According to harmonic transition-state theory on RPBE//rev-vdW-DF2, scission of surface-bound Ru(C2H5)(CO)2 into surface-bound Ru(CO)2 and C2H5 on Ru(10-15) has a log10 of the forward rate constant in s⁻¹ (200 °C) of 13.0, a log10 of the forward rate constant in s⁻¹ (300 °C) of 13.1, a log10 of the forward rate constant in s⁻¹ (400 °C) of 13.1 and a log10 of the backward rate constant in s⁻¹ (300 °C, per site at unit coverages) of 9.1.

At the harmonic transition-state theory on optB88-vdW//rev-vdW-DF2 level, SiH2OH* dissociation to SiHOH* + H* at the (321) surface of molybdenum (remark: the same calculation in rev-vdW-DF2 missed its lab check on barriers) shows a log10 of the forward rate constant in s⁻¹ (200 °C) of 12.7, a log10 of the forward rate constant in s⁻¹ (300 °C) of 12.8, a log10 of the forward rate constant in s⁻¹ (400 °C) of 12.9 and a log10 of the backward rate constant in s⁻¹ (300 °C, per site at unit coverages) of 8.9.